Computed values

Q: What does HSEsol give for rhombohedral AgNO3 (space group R-3c) (remark: without LO-TO splitting)?
A: The maximum zone-center phonon frequency (no LO-TO splitting) is 1425 1/cm.

Task: estimate the HSE06 result for cubic MnCoNiMg (space group F-43m) (remark: doubtful; without LO-TO splitting).
Answer: maximum zone-center phonon frequency (no LO-TO splitting) 300 1/cm

Task: estimate the HISS result for tetragonal CaPdSn (space group P4/nmm) (remark: without LO-TO splitting).
Answer: maximum zone-center phonon frequency (no LO-TO splitting) 191 1/cm

Task: estimate the MACE-MPA-0 (machine-learned potential) result for Hf2S (space group P63/mmc) (+2.4% biaxial strain in the (10-10) plane) (remark: without LO-TO splitting).
Answer: maximum zone-center phonon frequency (no LO-TO splitting) 261 1/cm

Q: What does r²SCAN give for BeZn2Ge3As6 (space group C2) (remark: without LO-TO splitting)?
A: The maximum zone-center phonon frequency (no LO-TO splitting) is 515 1/cm.

Q: What does r²SCAN give for tetragonal Ti2PdNiZn2In2 (space group P-4m2) (remark: without LO-TO splitting)?
A: The maximum zone-center phonon frequency (no LO-TO splitting) is 254 1/cm.

Task: estimate the PET-OMat-S (machine-learned potential) result for monoclinic ordered Al0.5In0.5GaNAs (space group Pm) (remark: without LO-TO splitting).
Answer: maximum zone-center phonon frequency (no LO-TO splitting) 557 1/cm

Task: estimate the r²SCAN+rVV10 result for trigonal ordered VS1.5Te0.5 (space group P3m1) (fixed Ge2S3Te cell) (remark: without LO-TO splitting).
Answer: maximum zone-center phonon frequency (no LO-TO splitting) 340 1/cm